| compound | theory | Hirshfeld charge of Ta in the first reactant [e] | length of the reacting H–Si bond in the second reactant [angstrom] | Mayer's bond order for the reacting hydrogen-silicon bond in the second-listed reactant |
|---|---|---|---|---|
| gas-phase reaction Ta((CH₃)₃CN)(N(CH₃)₂)3 + SiH₄ → Ta((CH₃)₃CNH)(N(CH₃)₂)3(SiH₃) | ωB97X-D3(BJ) | 0.67 | 1.48 | 0.96 |